Computed values

| Formula | System | Method | Remark | Result |
|---|---|---|---|---|
| near-interface Zn_Hf in an a-HfO2/a-InGaZn4O7 stack | 1.9 Å into the amorphous HfO2 from interface 2, at a site bonded to 8 O | TASK | one site in one model; includes a wider rearrangement of the stack; involves a charge at which the stack's own anions bond to each other; not converged with the cell's size; the same calculation in HSE06 missed its lab check | thermodynamic charge-state transition energy (0/-2) measured from the valence band top of amorphous InGaZn4O7 0.92 eV |
| Ga interstitial near the amorphous Al2O3/amorphous InGaZn4O7 interface | 4.7 Å into the amorphous Al2O3 from interface 1, bonded to 5 O at charge +3, bonded to 1 Al + 2 O at charge +1 | TASK | one site in one model; not converged with the cell's size; the same calculation in HSE06 missed its lab check | thermodynamic charge-state transition energy (+3/+1) measured from the valence band top of amorphous InGaZn4O7 1.94 eV |